Calculated properties

HSE06 gives Zn_{Al}-Zr_{Al} in AlN (aluminum nitride) (charge +1, spin 1/2, about Cs symmetry, nucleus: Al with 4 N at 1.87 to 1.90 Å, 1.9 Å from the atom with the most spin) (remark: the isotropic part lacks core polarization) an isotropic ²⁷Al hyperfine coupling a of -24.4 MHz and an axial ²⁷Al hyperfine coupling b (A∥ = a + 2b) of 1.06 MHz.